Simulation summary

Formula, Case, Functional, Remark, eQV_zz/h at the ¹⁷O nucleus [MHz], Voronoi spin population of the atom [electrons]
α-quartz silica, "substitutional magnesium on the silicon site next to substitutional sulfur on the oxygen site, charge +1, spin 1/2, about C1 symmetry, nucleus: O with 1 S at 1.59 Å and 1 Si at 1.72 Å, 1.59 Å from the atom with the most spin", r²SCAN on HSE06 geometries, this charge is never the stable one, -10.2, 0.134